DFT results

According to PET-OMAD-S (machine-learned potential), cubic Ge$_{3}$N$_{4}$ (space group I$\bar{4}$3d, no. 220) has an energy per atom referenced to the P63/m structure of 46.83 meV atom⁻¹. According to r2SCAN, willemite-II Si$_{3}$N$_{4}$ has an energy per atom referenced to the P63/m structure of 99.77 meV atom⁻¹.